Within r²SCAN+SOC, Cd6S5Se (P-3m1) is found to have a formation energy from the elements of -0.73 eV atom⁻¹.
TaIrAl (P-62m) was studied in DFT (PBEsol) (remark: without LO-TO splitting), where its highest-frequency Γ mode without LO–TO splitting equals 347 cm⁻¹.
Th2NPO (P3m1) was studied in HSE06 hybrid DFT, where its theoretical bandgap energy equals 1.99 eV.
Within r2SCAN meta-GGA, CdHgS2 (R3m) is found to have a min. optical phonon freq. at Γ (imag. as negative) of 20.43 cm⁻¹.
InAlN2 (Pmm2) was studied in TASK, where its theoretical direct band gap equals 1.866 eV. When Al0.5In0.5N (alloy, wurtzite, P63mc) is measured, the optical gap is 2.56 eV (film, sputtered on sapphire, degenerate n-type 10^20-10^21 cm-3, Burstein-Moss shifted).
LaNi2Ga (R-3m) was studied in DFT (PBEsol), where its formation energy from the elements equals -0.51 eV atom⁻¹.
CoCu5 (P4/mmm) (+2.25% strain applied along the [001] axis) was studied in r2SCAN meta-GGA, where its cell volume per atom equals 11.4 Å3/atom.
SrPb4Se2S3 (Immm) was studied in HSE06 hybrid DFT (remark: doubtful), where its average electron effective mass equals 0.42 m_e.
Nb2W3Al (R-3m) (lattice fixed to that of Nb2V3Al) was studied in HSE06 hybrid DFT, where its density of states within about 0.2 eV of the Fermi energy equals 0.322 states/eV per atom.
stannic sulfide (R-3m) (+1.5% strain applied along the [1-100] axis) was studied in mTASK, where its theoretical direct band gap equals 2.672 eV. Experimentally, unstrained SnS2 (CdI2 type (C6), P-3m1) has a smallest direct gap of 2.88 eV (direct transition, optical absorption).
M-yttrium orthoniobate was studied in DFT (PBEsol), where its formation energy from the elements equals -3.25 eV atom⁻¹.
Mg3Y6Al2In (Immm) (+1.5% shear strain between [010] and [001]) was studied in r²SCAN+SOC, where its density of states within about 0.4 eV of the Fermi energy equals 0.575 states/eV per atom.
Re2CoSn3 (Cmmm) (on the lattice of Mn2CoSn3) was studied in LDA (VWN) (remark: doubtful: the result may owe much to the strain of another method's geometry), where its magnetization M equals 0.14 μ_B/atom.
Within vdW-DF-C09, rock-salt CdS (Fm-3m) (+4.5% uniaxial strain along [001], other dimensions held) is found to have a strain energy of 16.77 meV atom⁻¹ and a uniaxial stress (tension positive) of 5.465 GPa.
Within DFT (PBEsol), PbCd3TeSSe2 (Cm) is found to have a theoretical bandgap energy of 1.19 eV.
Within DFT (PBEsol), Al3NP2 (Imm2) (remark: doubtful: the gap is so narrow that the bands may be inverted) is found to have a hole conductivity effective mass (directional harmonic mean) of 0.498 m_e.
SrCd2O3 (Cmmm) (lattice fixed to that of SrCu2O3) was studied in r2SCAN meta-GGA, where its density of states within about 0.2 eV of the Fermi energy equals 0.191 states/eV per atom.
Within HISS, Ti3Mo2 (R-3m) is found to have a density of states within about 0.2 eV of the Fermi energy of 0.579 states/eV per atom, a shear modulus (VRH average) of 71.53 GPa, an isotropic Young's modulus in the Voigt–Reuss–Hill (VRH) scheme of 189.3 GPa, an elastic tensor component C11 of 273.7 GPa, an elastic tensor component C12 of 157.3 GPa and an elastic tensor component C13 of 102.0 GPa.
Ti3Te2Se (R32) (lattice fixed to that of Zr3Te2Se) was studied in HSE06 hybrid DFT, where its theoretical bandgap energy equals 0.00 eV.
CsLiCd3O4 (Cm) was studied in TASK, where its hole conductivity effective mass (directional harmonic mean) equals 1.273 m_e.
HfTiMoNi (P4mm) was studied in PET-OMat-S (machine-learned potential) (remark: without LO-TO splitting), where its highest-frequency Γ mode without LO–TO splitting equals 264 cm⁻¹.
MgHfPd2 (Fm-3m) was studied in r2SCAN meta-GGA, where its formation energy from the elements equals -0.71 eV atom⁻¹.
Within r2SCAN meta-GGA, bismuth iron oxide (R-3c) is found to have a magnetization M of 1.00 μ_B/atom. Measurements on BiFeO3 (perovskite) find a saturation moment per atom of 0.01 μB (in a saturating field, 5 K, weak ferromagnetism of canted antiferromagnet, epitaxial film, SQUID magnetometry).
Within SevenNet-l3i5 (machine-learned potential), HfNiC (P-62m) is found to have a min. optical phonon freq. at Γ (imag. as negative) of 110.2 cm⁻¹.
Cd4SSeTe2 (P-42m) was studied in PBE0, where its theoretical bandgap energy equals 1.85 eV.
AsSeI (P3m1) was studied in HLE16, where its average high-frequency dielectric constant equals 11.85 and its directionally averaged long-wavelength refractive index equals 3.442.
Fe3Al (Fm-3m) was studied in MACE-MPA-0 (machine-learned potential) (remark: without LO-TO splitting), where its highest-frequency Γ mode without LO–TO splitting equals 330 cm⁻¹.
LaIrAl (P-62m) was studied in DFT (PBEsol), where its elastic tensor component C33 equals 177.1 GPa, its elastic tensor component C44 equals 47.87 GPa, its ν (Hill average) equals 0.356, its v_L (polycrystal) equals 4.023 km/s, its polycrystalline transverse sound velocity equals 1.900 km/s and its θ_D from the mean sound velocity equals 233.2 K.
Within AM05, LiMg2AlO4 (I-42m) (remark: doubtful) is found to have a hole conductivity effective mass (directional harmonic mean) of 3.616 m_e.
Within r2SCAN meta-GGA, TiNb6In (Pm-3) is found to have a density of states within about 0.2 eV of the Fermi energy of 1.176 states/eV per atom.
Within LDA (VWN), TiSiC2 (R3m) (at 6 GPa) is found to have a theoretical bandgap energy of 1.21 eV.
Within DFT (PBEsol), CsLaSe2O8 (P-3m1) is found to have an elastic tensor component C44 of 9.24 GPa and a v_L (polycrystal) of 2.837 km/s.